When the reaction O-H* + ZnEt2 → O-ZnEt* + C2H6 (first ligand exchange) on beta-Si3N4 (0001) surface, 6.0 OH/nm² + 6.0 NH/nm² (1.50 nm² slab cell) is calculated with RPBE//r2SCAN+rVV10 (remark: r2SCAN+rVV10 missed its lab check on barriers), the barrier height referenced to the adsorbed state is 0.57 eV, the apparent activation energy (TS relative to the separated reactants) is 1.07 eV, the energy barrier of the reverse surface reaction, from adsorbed products is 1.89 eV and the max(E_j − E_i) over all states i and later states j of the reaction path, including the desorbed state is 1.07 eV.